Compound  Space group  Method  Result
tetragonal Bi₂Y₂La  P4/mbm, tetragonal  r2SCAN+rVV10  electrons per atom (filled shells, La 5d) 2.4; band centre from the Fermi level (filled shells, La 5d) -1.68 eV; electrons per atom (filled shells, La 4f) 0.1; band centre from the Fermi level (filled shells, La 4f) -1.50 eV; electrons per atom (filled shells, Y 4d) 2.0; band centre from the Fermi level (filled shells, Y 4d) -2.07 eV
monoclinic PtBa₄I₄  C2/m, monoclinic  r2SCAN+rVV10  electrons per atom (filled shells, Ba 5p) 6.0; band centre from the valence band top (filled shells, Ba 5p) -14.72 eV; electrons per atom (filled shells, Pt 5d) 9.5; band centre from the valence band top (filled shells, Pt 5d) -3.08 eV; electrons per atom (filled shells, I 5p) 5.7; band centre from the valence band top (filled shells, I 5p) -4.72 eV